{"compound": "VSnS₂Se₂", "space_group": "Cm", "system": "nitrogen substitutional on selenium (N_Se) (next to 1 Sn and 2 V), 1 out of 12", "method": "PBEsol+DMFT", "largest persistent d-electron local moment in the paramagnet [Bohr magnetons]": 0.991, "maximum short-time (τ = 0) d-shell moment [Bohr magnetons]": 2.007}
{"compound": "TaFePt₂", "space_group": "I4/mmm", "method": "PBEsol+DMFT", "largest persistent d-electron local moment in the paramagnet [Bohr magnetons]": 2.066, "maximum short-time (τ = 0) d-shell moment [Bohr magnetons]": 2.450}
{"compound": "K₂TaRuO₆", "space_group": "Fm-3m", "system": "niobium substitutional on tantalum (Nb_Ta), 1 out of 4", "method": "PBEsol+DMFT", "remark": "not the ground state", "largest persistent d-electron local moment in the paramagnet [Bohr magnetons]": 2.227, "maximum short-time (τ = 0) d-shell moment [Bohr magnetons]": 2.577}
{"compound": "L12 FePd3", "space_group": "Pm-3m", "system": "Zn substituting for Pd, 1 in 24", "method": "PBEsol+DMFT", "largest persistent d-electron local moment in the paramagnet [Bohr magnetons]": 2.995, "maximum short-time (τ = 0) d-shell moment [Bohr magnetons]": 3.098}
{"compound": "MnGa", "space_group": "R-3m", "system": "germanium substitutional on gallium (Ge_Ga) (site 1 of 3), 1 out of 13", "method": "PBEsol+DMFT", "largest persistent d-electron local moment in the paramagnet [Bohr magnetons]": 2.836, "maximum short-time (τ = 0) d-shell moment [Bohr magnetons]": 3.180}
{"compound": "Mg3RhAg2", "system": "(101) film, about 9 Å thick (on the ordered crystal's own axes)", "method": "PBEsol+DMFT", "largest persistent d-electron local moment in the paramagnet [Bohr magnetons]": 0.034, "maximum short-time (τ = 0) d-shell moment [Bohr magnetons]": 0.934, "quasiparticle mass renormalization": 1.035}
{"compound": "Mn₃B₂", "space_group": "P4/mbm", "system": "neutral vacant manganese site (Va_Mn) (4-fold site), supercell of 40 atoms", "method": "PBEsol+DMFT", "largest persistent d-electron local moment in the paramagnet [Bohr magnetons]": 1.471, "maximum short-time (τ = 0) d-shell moment [Bohr magnetons]": 2.415}
{"compound": "LaFeCN", "space_group": "P4/nmm", "system": "(100) surface, 7.2 Å thick film", "method": "PBEsol+DMFT", "largest persistent d-electron local moment in the paramagnet [Bohr magnetons]": 0.806, "maximum short-time (τ = 0) d-shell moment [Bohr magnetons]": 1.925, "quasiparticle mass renormalization": 1.694}
{"compound": "Zn₃MoN₄", "space_group": "Pmn2₁", "system": "tungsten substitutional on molybdenum (W_Mo), 1 out of 4", "method": "PBEsol+DMFT", "largest persistent d-electron local moment in the paramagnet [Bohr magnetons]": 0.066, "maximum short-time (τ = 0) d-shell moment [Bohr magnetons]": 1.652}
{"compound": "Mn₃Co₂", "space_group": "C2/c", "system": "(001) surface, 5.8 Å thick film", "method": "PBEsol+DMFT", "largest persistent d-electron local moment in the paramagnet [Bohr magnetons]": 3.528, "maximum short-time (τ = 0) d-shell moment [Bohr magnetons]": 3.688}
{"compound": "full-Heusler Co₂FeAl", "system": "tungsten substitutional on cobalt (W_Co), 1 out of 16", "method": "PBEsol+DMFT", "largest persistent d-electron local moment in the paramagnet [Bohr magnetons]": 2.522, "maximum short-time (τ = 0) d-shell moment [Bohr magnetons]": 2.745}
{"compound": "MoW₂VSe₅Te₃", "space_group": "Pm", "method": "PBEsol+DMFT", "largest persistent d-electron local moment in the paramagnet [Bohr magnetons]": 0.416, "maximum short-time (τ = 0) d-shell moment [Bohr magnetons]": 1.888, "quasiparticle mass renormalization": 1.240}